3C-carborundum, Rh incorporated on the Si sublattice, 3C polytype, charge -1, spin 1, about Cs symmetry, nucleus: Si with 4 C at 1.87 to 1.90 Å, 3.08 Å from the atom with the most spin, mean of 2 alike | DD-PBE0 on HSE06 geometries (remark: the ground state is unsure) | site spin magnetisation (Voronoi-cell integration): 0.020 electrons
monoclinic hafnium dioxide [P21/c, #14], Ir incorporated on the Hf sublattice, charge 0, spin 1/2, about C1 symmetry, nucleus: Ir with 6 O at 1.94 to 2.13 Å, part of the defect and with the most spin | PBEsol on HSE06 geometries | site spin magnetisation (Voronoi-cell integration): 0.657 electrons